formula & symmetry & system & theory & remark & surface energy [J/m²] \\
\hline
LuReC2(10-10) slab & P63/mmc, no. 194 & - & r²SCAN & - & 2.49 \\
GeSi4Cl2(01-12) slab & P-3m1, no. 164 & - & r2SCAN+D4 & - & 0.85 \\
Nb4N5 & I4/m & (100) surface & r²SCAN & - & 1.79 \\
LiScRh4Ga2 & R-3m & (10-10) surface & r²SCAN & - & 1.98 \\
Cs2Zn3S4(123) slab & Ibam, no. 72 & - & r²SCAN & - & 0.32 \\
KGa3O5(111) slab & Pna21, no. 33 & - & r²SCAN & may be polar & 1.04 \\
Ni(NO3)2(211) slab & I41/a, no. 88 & - & r2SCAN+U+rVV10 & - & 0.29 \\
LiGa2PN4 & I-4 & (101) surface & r²SCAN & - & 2.29 \\
BaCaH4 & P21/c & (211) surface & r²SCAN & - & 0.49 \\
CsKNa2Li12Si4O16 & I4/m & (001) surface & r²SCAN & - & 0.72 \\
MnCoNi3Pt4(13-1) slab & Cm, no. 8 & - & r²SCAN & - & 1.67 \\
Cs4B5C25(100) slab & Amm2, no. 38 & - & r²SCAN & - & 0.30 \\
cubic ZrOS(111) slab & - & - & r²SCAN & - & 0.86 \\
TaTeI3(110) slab & C2/c, no. 15 & - & r²SCAN & - & 0.05 \\
AgRh2O4(0001) slab & R-3m, no. 166 & - & r2SCAN+rVV10 & - & 0.27 \\
Zr5In7Al5Sn3(010) slab & F222, no. 22 & - & LDA & - & 1.38 \\
CdAl3PbAs5(10-2) slab & P1, no. 1 & - & r²SCAN & - & 0.71 \\
Zn4Be16Se19(310) slab & I-4, no. 82 & - & r2SCAN+rVV10 & - & 0.68 \\
Be4BPS4 & R3m & (11-20) surface & r²SCAN & - & 0.86 \\
Ba2In2Se5 & Pna21 & (010) surface & r2SCAN+rVV10 & - & 0.50 \\
Bi2O2S(010) slab & Pnnm, no. 58 & - & r2SCAN+rVV10 & - & 0.66 \\
Ac3GeS2 & Pmma & (100) surface & r²SCAN & - & 0.62 \\
NiCuSn2(01-12) slab & P-3m1, no. 164 & no spin & r²SCAN & - & 1.21 \\
BiTiRuO6(0001) slab & P312, no. 149 & - & r²SCAN & - & 0.57 \\